DFT results

Calculations on Co2CaO4 (P21/m) (temperature: 300) with r2SCAN+U yield a four-phonon contribution to the total scattering rate of heat-carrying phonons at 300 K (BTE, r2SCAN+U) of 3 % and a r2SCAN+U BTE phonon MFP at 50% thermal conductivity accumulation at 300 K of 55.1 nm. With r2SCAN+U, we obtain for O3-CoNaO2 (temperature: 300) a four-phonon contribution to the total scattering rate of heat-carrying phonons at 300 K (BTE, r2SCAN+U) of 10 % and a r2SCAN+U BTE phonon MFP at 50% thermal conductivity accumulation at 300 K of 50.4 nm.